Simulation summary

NaTaN2 in I-42d, (110) surface, 11.3 Å film by DFT-PBEsol -> ionization potential (IP) 3.84 eV
Cd1 O4 U1 in #65, (010) surface, 7.1 Å thin film by DFT (r2SCAN) -> ionization potential (IP) 7.10 eV
Ba2 F1 In1 O3 in #129, (100) surface, 10.4 Å thin film by DFT (r2SCAN) -> ionization potential (IP) 4.16 eV
In2TeSe in Cm, sheet, 2 layers by r²SCAN+D4 (remark: doubtful) -> ionization potential (IP) 5.40 eV
F3 H1 Mg1 Rb2 in #71, (100) surface, 10.1 Å thin film by hybrid DFT (HSE06) -> ionization potential (IP) 5.32 eV
Cs2SnCl2At2 in I4/mmm, (100) surface, 11.1 Å film by DFT-PBEsol -> ionization potential (IP) 4.90 eV
Al1 In4 P2 Sb3 in #44, (010) surface, 4.4 Å thin film by DFT (r2SCAN) -> ionization potential (IP) 4.70 eV
Ga4Te2SeS, sheet by PBEsol+D3(BJ) -> ionization potential (IP) 5.52 eV